Simulation summary

copper (Cu) [Fm-3m], pair of substitutional molybdenum (replacing copper) and interstitial oxygen atoms, 108-site supercell | DFT (r2SCAN) (remark: not checked against measurements) | maximum binding energy among the configurations examined (attraction positive) 0.687 eV